With HSE06, we obtain for F1 Li3 O2 (space group R-3m) a calculated energy band gap of 4.76 eV.
Calculations on Rh1 Sb2 Ta9 (space group P-3c1) with r2SCAN, intrinsic part, bands filled at 300 K yield a σSH (r2SCAN) of -948 ħ/e S/cm and a r2SCAN spin Hall conductivity with spin polarization parallel to the spin current of 222 ħ/e S/cm.
With r²SCAN, we obtain for the (502) face of Ca1 Pt1 Si1 (space group P2_13) a work function Φ of 3.79 eV.
Calculations on In1 Pd2 Sn1 (space group Fm-3m) with r²SCAN yield a heat of formation of -0.44 eV atom⁻¹.
With GGA-PBEsol, we obtain for SrCu2Al (space group P63/mmc) a G-modulus of 30 GPa and an E-modulus of 77 GPa.
Calculations on Li2 O5 Zn4 (space group I-4) with r²SCAN yield a Fröhlich electron–LO-phonon coupling constant α for the conduction band of 1.20, a large electron polaron binding energy of 83.2 meV, a Fröhlich polaron mass for electrons of 0.395 m0, a Fröhlich polaron coupling constant αh of valence-band holes of 2.92, a hole Fröhlich polaron binding energy E_pol of 206.8 meV and an effective mass of the large hole polaron of 4.040 m0.
With Meep, on r2SCAN with the gap of HSE06, we obtain for HfGeCl6 (space group R3) a wire-grid polarizer extinction ratio at 193 nm of 22.9 dB and a transmittance of the wire-grid polariser at a wavelength of 193 nm of 34 %.
Calculations on Rb3Ba2WReSiO12 (space group P-1) with r2SCAN0 yield a magnetization M of 0.00 μB per atom.